DFT results

gas-phase reaction Sc(tBu)3 → Sc(tBu)2 + tBu | ωB97M(2)//PBE0-D3(BJ) (remark: not checked against measurements) | bond dissociation enthalpy at 298 K 257.9 kJ/mol
atomic Cl adsorbed on fluorinated rutile SnO2(110), with 4.7 terminal F and 4.7 bridging F per nm², coverage of 0.78 nm⁻² | rev-vdW-DF2//r2SCAN+rVV10 (remark: not checked against measurements; depends on the slab's thickness) | adsorption energy (negative if bound) -0.23 eV | adsorption energy (against half a free Cl2 molecule) 1.18 eV